Calculated properties

- Cu [Fm-3m], kink in the B step (close-packed, with a triangular microfacet) on the (111) surface, unreconstructed, from the vicinal (13 15 7) surface with kinks 8.8 Å apart and terraces 7.3 Å wide: r2SCAN+rVV10 on rescaled PBEsol geometries (remark: this method missed its lab check; not converged with the slab's thickness or the k-mesh) average thermal kink spacing estimated at 25 °C for non-interacting kinks 53 nm